Calculated properties

## clean (001)-oriented C54 TiSi$_2$ surface, surface Ti atom (bonded to 6 Si, and to O of the adsorbate; level with the adsorbate-free surface's top heavy atom) beside reacted SOCl2 (split into S (on Si and Ti), O (on Si and Ti) and 2 × Cl (on Ti)), coverage 0.64 per nm²
r2SCAN on r2SCAN+rVV10 geometries results
remark: the thin slab distorts; the surface is metastable, as it has a lower form; other products may be lower
ground-state Bader charge of Ti: 1.43 e
final-state partial charge on Ti from Bader analysis, including the charge of the core hole: 1.02 e

## one Br atom on free-standing graphene with a Stone-Wales defect, at the transition state for passing through
r2SCAN+rVV10 results
remark: bonds of the sheet break open
d$_⊥$ from the sheet midplane: 0.28 Å
atoms-in-molecules (Bader) charge of the bromine atom: 0.43 e
Br magnetic moment integrated in the PAW sphere: 0.00 Bohr magnetons
distance d(Br–C) from the guest Br to the sheet's closest C: 1.83 Å
maximum atomic displacement in the sheet: 2.87 Å
host-sheet strain energy E$_{strain}$: 8.71 eV

## gas-phase reaction SbH2Et → SbH3 + C2H4
ωB97M(2)//PBE0-D3(BJ) results
remark: not checked against measurements
single-step enthalpy barrier at 298 K: 257.8 kJ/mol

## diffusion of the interstitial H in bulk tetragonal MoSi2
RPBE+D4 results
remark: the same calculation in r2SCAN missed its lab check
migration energy (E$_m$): 0.47 eV

## β-Si$_3$N$_4$(0001) surface with 6.0 NH$_2$/nm² and 6.0 NH/nm², reaction N-H* + Ta(OEt)5 → N-Ta(OEt)4* + EtOH (first ligand exchange), 1.50 nm² cell
HSE06-D3(BJ)//r2SCAN+rVV10 results
calculated thin-slab E$_g$ including surface states prior to reaction: 4.14 eV
highest occupied level of the slab relative to the vacuum level before the reaction: -4.87 eV
pre-reaction slab LUMO (vs. vacuum): -0.73 eV
calculated band gap E$_g$ of the thin slab with surface states at the transition-state geometry: 4.00 eV
calculated band gap of the thin slab after the reaction step (surface states included, any gas-phase product removed): 4.18 eV
E$_{HOMO}$ − E$_{vac}$ of the slab after the reaction step with any gaseous product removed: -4.95 eV

## P_S in freestanding 1L WS$_2$ (2H phase, biaxial strain ε = +4%)
HSE06 results
remark: a lower bound, as the guest's own compounds aren't counted; not checked against measurements
neutral formation energy, W-rich, with P from black P: 0.54 eV
neutral formation energy, S-rich, with P from black P: 1.83 eV

## nitrogen dangling bond with two Si neighbours and one Ga neighbour plus an added F atom, near the interface of Si$_3$N$_4$ grown on the polar faces of Al$_{0.25}$Ga$_{0.75}$N, 1.3 Å into the amorphous Si3N4 from interface 1, the metal face, (0001), of Al0.25Ga0.75N against Si3N4
HSE06 results
remark: one site in one model; the passivant doesn't stay bonded at the defect; the defect moves or rebonds away from this site
total spin moment in charge state -1: 1 Bohr magnetons
minimum bond length at the F atom (F–Al bond), charge state -1: 1.871 Å
IAO charge of the F atom, charge state -1: -0.53 e
largest atomic Hirshfeld spin population, on N, charge state -1: 0.49 Bohr magnetons

## unsupported 6-cation-layer ZrO$_2$ (010) slab cleaved from the antipolar Pbca phase, indexed on a 10.1 × 5.3 × 5.1 Å cell, with 2 × (O replaced by NH) on each face per 51 Å² cell
PBEsol on r2SCAN+rVV10 geometries results
remark: not checked against measurements; the bare film is only metastable
ΔE per O → NH substitution vs. the bare slab (NH$_3$ in, H$_2$O out, negative if favorable): 0.833 eV

## bare gold (111) substrate, band of the symmetric C-H stretch of CH3 bonded to N (2 modes per cell) at the reacting site after the step SiMe3(NMe2) → SiMe3* + NMe2*, 1.2 nm² cell
r2SCAN+rVV10 results
remark: such values missed their lab check in r2SCAN+rVV10; the real surface's full reconstruction is left out; the product may have lower forms
intensity-weighted centroid of the harmonic frequencies: 2929 cm⁻¹
anharmonic wavenumber ν̃_anh (Morse approximation): 2782 cm⁻¹
ω$_{harm}$ (D in place of H): 2100 cm⁻¹

## CpH(ads) → Cp(ads) + H(ads) on Al-terminated NiAl(100)
optB88-vdW//rev-vdW-DF2 results
remark: not checked against measurements
ΔE$_r$ (each adsorbed species calculated separately): -0.10 eV

## splitting of adsorbed MoOCl into adsorbed MoO and one chlorine adatom on Si-terminated Mo$_3$Si(110) with silicon predeposited at an areal density of 14.8 atoms/nm², 1.35 nm² cell
harmonic transition-state theory on r2SCAN+rVV10//rev-vdW-DF2 results
remark: the same calculation in rev-vdW-DF2 missed its lab check on clean surfaces' barriers; the surface itself rearranges; an adsorbed state may be short-lived; the layer rearranges into a higher form than its reference, and a lower one may exist; the layer has a lower arrangement that the search missed
log10 of the backward rate constant in site⁻¹ s⁻¹ at 300 °C and unit coverages: 11.5

## monoclinic Ga$_2$O$_3$, vacancy on the O sublattice adjacent to a vacancy on the O sublattice ($\mathrm{V_{O}}$–$\mathrm{V_{O}}$), charge +1, spin 1/2, on the O site with 3 Ga at a mean 1.91 Å and the O site with 3 Ga at a mean 1.87 Å, about C1 symmetry, nucleus: O with 3 Ga at 1.85 to 1.95 Å, 1.9 Å from the atom with the most spin
HSE06 results
remark: this charge is never the stable one
smallest-magnitude principal value of the ¹⁷O hyperfine tensor: -16.6 MHz
intermediate-magnitude principal value of the ¹⁷O hyperfine tensor: -16.9 MHz
¹⁷O principal hyperfine coupling constant (largest in magnitude): -35.0 MHz
core contribution to the ¹⁷O Fermi contact term: 4.36 MHz

## Rh(C$_2$H$_4$)$_2$(acac) + HBr → RhH(C$_2$H$_4$)$_2$(acac)Br (gas phase, oxidative addition), acac: acetylacetonate
r2SCAN-D4//ωB97X-D3(BJ) results
remark: the same calculation in ωB97M-V missed its lab check on activation energies; part of the path wasn't followed, so the barrier may be higher
enthalpy of the singlet transition state relative to the separated reactants at 298 K: 4.9 kJ/mol

## AlN(0001) bearing 0.75 F per topmost Al, etch step *AlF2 + *N + HF(g) + HF(g) → *AlF2-F + *N-H + HF(g), where F is shared with Al (HF splitting its H-F bond over AlF2 and N, with a second HF as the proton's relay), 1.00 nm² cell
HSE06-D3(BJ)//r2SCAN+rVV10 results
remark: not checked against measurements; other bonds change too; the polar slab has an unscreened field
reaction energy from separated reactants to separated products: -1.32 eV

## adlayer of acac on Al-terminated Ni$_2$Al$_3$(10$\bar{1}$1), 1.93 nm² cell, acac: acetylacetonate
RPBE//rev-vdW-DF2 results
remark: not checked against measurements; at best metastable in rev-vdW-DF2; a forced packing, past saturation
Ē_f per adsorbate (θ = 4.1 nm⁻², zero of energy: CH$_4$(g), H$_2$O(g), H$_2$(g)): 6.05 eV

## a-InGaO (In:Ga = 3:1), O atom (bonded to 3 In and 1 Ga; 3.23 Å from the defect) at an O vacancy holding one H (charge +1; as H on metal; the missing O was bonded to 4 In; nearest metals In at 2.2 Å, In at 2.3 Å, In at 2.3 Å, In at 2.4 Å and In at 3.6 Å)
LAK on r2SCAN geometries results
remark: such values missed their lab check; a learned potential made the glass
¹⁷O quadrupolar coupling constant C_Q: -1.74 MHz

## atomic Ag on a single SnS$_2$ sheet (1T polytype, isolated adatom)
transition-state theory on rev-vdW-DF2 with r2SCAN+rVV10's prefactor results
remark: the same calculation in r2SCAN+rVV10 missed its lab check on barriers
surface-diffusion hop rate per path, lowest-barrier direction, 25 °C: 3.8e+07 s⁻¹
surface-diffusion hop rate per path, lowest-barrier direction, 100 °C: 3.4e+08 s⁻¹
surface-diffusion hop rate per path, lowest-barrier direction, 250 °C: 4.1e+09 s⁻¹
surface-diffusion hop rate per path, lowest-barrier direction, 400 °C: 1.6e+10 s⁻¹

## diamond cubic Si, substitutional S impurity adjacent to a substitutional N impurity ($\mathrm{S_{Si}}$–$\mathrm{N_{Si}}$), net spin 0 μB at charge +1 and 1 μB at charge 0
HISS results
remark: depends on the cell's size; such barriers missed their lab check, and real ones can be far lower
classical activation energy for electron capture at charge +1, from the CC diagram: 0.04 eV
Marcus-theory energy barrier to electron capture, initial charge +1: 0.03 eV

## reaction of Ti(NH$_2$)$_2$Cl$_2$ with NH$_3$ to form Ti(NH$_2$)$_3$Cl and HCl in the gas phase
PW6B95-D3(BJ)//ωB97X-D3(BJ) results
remark: the same calculation in ωB97M-V missed its lab check on transition metals' reaction enthalpies
heat of reaction ΔH at 298 K: 81.7 kJ/mol

## ZrSiO4 (space group I41/amd), interstitial H, net spin 0 μB at charge +1 and 1 μB at charge 0
r2SCAN results
remark: one charge is never the lowest (negative U); such energies were too low in their lab check
vertical electron photoionization energy of the defect in charge state 0: 0.83 eV
vertical transition energy for radiative hole capture, initial charge state 0: 4.41 eV

## amorphous InGaZnO$_4$ with a surface OH density of 6.9 nm⁻², C atom (in a molecule with no bond to the surface; bonded to H, 2 C and Co; one of 5 alike) of intact adsorbed CoCp(CO)2, coverage 0.86 per nm²
r2SCAN+rVV10 results
remark: one small patch, and a learned potential made the glass; the surface is metastable, as it has a lower form
r(C-H): 1.08 Å
d(C–C): 1.42 Å
r(C-Co): 2.09 Å
height above the topmost non-hydrogen atom of the adsorbate-free surface: 3.5 Å

## single Ni adatom on the Re(0001) surface
r2SCAN+rVV10 results
remark: this method missed its lab check on barriers
lowest-barrier direction's hop activation energy: 0.334 eV

## gaseous NbH4, name: niobium tetrahydride
binary-encounter-Bethe (BEB) theory on G0W0 levels//ωB97X-D3(BJ) results
remark: not checked against measurements
peak value of the total electron ionisation cross-section Q$_{ion}$: 7.63 Å²
electron energy E$_{max}$ at peak ionization cross section: 61 eV

## wurtzite AlN with Mg on 16.7% of the cation sites and Ti on 16.7% of the cation sites, (0001) film at 0% biaxial strain, one quasi-random Al32Mg8Ti8N48 cell, uniform polarization reversal through the layered hexagonal structure
HSE06 on r2SCAN+rVV10 geometries results
calculated band gap (at the transition state): 1.45 eV

## MoN (space group Pnma), F migration by the interstitial mechanism
PBEsol on rescaled r2SCAN geometries results
remark: not checked against measurements; the small cell strains the saddle, raising its energy
diffusion barrier along [010] without ZPE correction: 1.77 eV
migration energy E$_m$ along [010] including r2SCAN ZPE: 1.75 eV

## Sc,H-codoped polar orthorhombic Hf$_{0.5}$Zr$_{0.5}$O$_2$ (Pca2₁) with Sc on 6.25% of cation sites and H on 3.12% of anion sites, stress-free, one quasi-random Hf15Zr15Sc2O62H2 cell
r2SCAN+rVV10 results
remark: not checked against measurements
average high-frequency dielectric constant ε$_∞$: 4.90

## *Ti(CH$_3$)Cl$_3$ + *AlI$_2$ → *Ti(CH$_3$)Cl$_2$ + *AlClI$_2$ on Al-terminated Al$_3$Ti(110)
optB88-vdW//rev-vdW-DF2 results
remark: the same calculation in rev-vdW-DF2 missed its lab check
activation barrier with respect to the separately adsorbed reactants: 0.43 eV

## vacuum-separated Hf$_{0.5}$Zr$_{0.5}$O$_2$ (100) slab containing 8 cation planes and constructed from the tetragonal structure (space group P42/nmc), indexed on a 3.6 × 3.6 × 5.2 Å cell, Hf and Zr in alternate planes, with 3 HCl taken up on each face per 37 Å² cell
r2SCAN+rVV10 results
remark: not checked against measurements; the bare film is only metastable; some molecules are loosely bound and turn easily; sensitive to the arrangement of H
ΔIP vs. bare film (bulk VBM reference, mean of both surfaces): 1.27 eV

## hexagonal GaN, Na substitutional on Ga ($\mathrm{Na_{Ga}}$), charge +1, C3v symmetry, local vibrational mode: the 2nd highest of 3, mostly of atoms other than the defect's Na, in a phonon gap
HSE06 at r2SCAN's lattice results
remark: its lab check passed, but had no case like this; the ground state's spin is unsure
harmonic wavenumber ν̃: 458 cm⁻¹

## a free-standing (100) film of 6 cation layers cut from polar orthorhombic (Pca21) ZrO2, polar axis c, 1×2 cell, bare, doped with 2 In for Zr and 1 O vacancy per 51 Å² cell, dopants in the outermost cation layer
one-shot HSE06 on r2SCAN+rVV10 orbitals and geometries results
remark: not checked against measurements; the doped film is only metastable
dopant solution energy per In atom, bixbyite In$_2$O$_3$ consumed and monoclinic ZrO$_2$ released: 0.211 eV per In

## a-InGaO (In:Ga = 2:1), O atom (bonded to 2 In and 1 Ga; 2.91 Å from the defect) at an O vacancy holding two H (charge +2; as one H on metal and a hydroxyl; the missing O was bonded to 2 In and 2 Ga; nearest metals Ga at 1.8 Å, Ga at 1.9 Å, In at 2.7 Å, In at 3.2 Å and Ga at 3.5 Å)
HSE06 on r2SCAN geometries results
remark: such values missed their lab check; a learned potential made the glass; includes a lasting rearrangement of the glass
¹⁷O quadrupolar coupling constant C_Q: 5.91 MHz

## single S adatom on the W(100) surface
transition-state theory on RPBE with r2SCAN+rVV10's prefactor results
remark: the same calculation in r2SCAN+rVV10 missed its lab check on barriers
surface-diffusion hop rate per path, lowest-barrier direction, 25 °C: 2800 s⁻¹
surface-diffusion hop rate per path, lowest-barrier direction, 100 °C: 200000 s⁻¹
surface-diffusion hop rate per path, lowest-barrier direction, 250 °C: 2.7e+07 s⁻¹
surface-diffusion hop rate per path, lowest-barrier direction, 400 °C: 4.1e+08 s⁻¹